Formula; Symmetry; Functional; Mixing enthalpy with respect to I4/mmm Ba₃Hf₂O₇ and I4/mmm Ba₃Zr₂O₇ [meV per atom]
Ba₆HfZr₃O₁₄; Amm2, #38; PBEsol; 0.091